PBE predicts that 2H-SiC (hexagonal wurtzite as starting point) (remark: doubtful: it includes the strain energy of another functional's geometry) has a ΔE relative to P3m1 of 3.32 meV/atom.